Crystal  Symmetry  Theory  Remark  Highest zone-center phonon frequency [cm⁻¹]
orthorhombic Cu5ScS4  Immm  r2SCAN  has imaginary modes; without LO-TO splitting  337
tetragonal CaGe3  I4/mmm  r2SCAN  without LO-TO splitting  224
Sr2ZnBiSb  Cmc21  r2SCAN+rVV10  without LO-TO splitting  158
orthorhombic ZnBeS2  Pmc21  r2SCAN  without LO-TO splitting  575